Simulation summary

formula  symmetry  case  method  remark  result
tetragonal Sc2RhIn8  P4/mmm, no. 123  neutral In monovacancy (site 3 of 3), 33-atom cell, from the pure elements  r2SCAN  doubtful: it includes the strain energy of another functional's geometry  ΔEf 1.09 eV
tetragonal Sc5SiSe4(100)  I4/m, no. 87  8.6 Å film  r2SCAN  -  density of electronic states g(E) within roughly 0.2 eV on either side of the Fermi level 0.495 states/eV per atom
wurtzite-stannite MgCu2SiSe4  -  Pt incorporated on the Si sublattice, 1 in 4  PBEsol  -  energy of substitution 2.07 eV
orthorhombic V5Al  Cmmm, no. 65  -  PBEsol  -  compression modulus 179 GPa
rhombohedral Co2AgCu(11-20)  R3m, no. 160  5.2 Å film  PBEsol  -  E_vac − EF 4.40 eV
orthorhombic Y2AgSe  Cmcm, no. 63  -  HSEsol  -  density of electronic states g(E) within roughly 0.2 eV on either side of the Fermi level 0.431 states/eV per atom
rhombohedral Li2HfCl6  R-3, no. 148  sheet, 1 layer  r2SCAN+D3(BJ)  -  ionization potential (IP) 8.52 eV
tetragonal La8Zn(110)  I4/mmm, no. 139  22.6 Å film  HSE06  -  density of electronic states g(E) within roughly 0.2 eV on either side of the Fermi level 1.073 states/eV per atom
La4RuZn2  C2/m  Ni substituting for Ru, 1 in 4  BEEF-vdW  -  density of electronic states g(E) within roughly 0.4 eV on either side of the Fermi level 0.985 states/eV per atom
monoclinic CaMg2Al2N4  Cm, no. 8  -  PET-OMAD-S (machine-learned potential)  -  cell volume per atom 12.0 Å³ per atom
tetragonal MgBeZn2O4(100)  I-42m, no. 121  11.0 Å film  PBEsol  -  computed minimum direct energy gap 0.826 eV
SrO4Cl2  -  neutral Sr vacancy in a sheet, 28-atom cell, from the pure elements  HSE06  doubtful: it includes the strain energy of another functional's geometry  ΔEf 8.33 eV
TaNbO5  Pmc21  -  HSE06  -  computed E_gap 4.13 eV
antifluorite Mg2C  -  Pb incorporated on the Mg sublattice, 1 in 32  AM05  doubtful  total spin moment ms of the cell 0.216 μB; largest atomic spin magnetic moment 0.020 μB
CaLaNiCu  Amm2  (110) surface, 8.5 Å film  r2SCAN  -  density of electronic states g(E) within roughly 0.2 eV on either side of the Fermi level 0.712 states/eV per atom
CaGe2O5  P-1  Ag substituting for Ge (site 3 of 3), 1 in 8  LDA  doubtful: it includes the strain energy of another functional's geometry  energy of substitution 8.03 eV